rev-vdW-DF2 gives adsorbed SiF₂I₂ on the Si-terminated (011) facet of PtSi (axes chosen so that b < a < c) a F-Si bond length within the adsorbate of 1.59 Å and a longest Si-I bond length within the adsorbate of 2.43 Å.
rev-vdW-DF2 gives SiClF₃ adsorbed on Si-terminated MnP-type RhSi(011) (axes b < a < c) a F-Si bond length within the adsorbate of 1.58 Å and a Si-Cl bond length within the adsorbate of 2.02 Å.
rev-vdW-DF2 predicts that SiClF₃/NiSi₂(111) (Si-terminated) has a F-Si bond length within the adsorbate of 1.58 Å and a Si-Cl bond length within the adsorbate of 2.01 Å.